Calculated properties

crystal; space group; functional; remark; n-type pinning energy below the conduction band minimum [eV]
monoclinic Al4GeO8; C2/m; r2SCAN with HSE06 band edges; only lower bounds; 2.10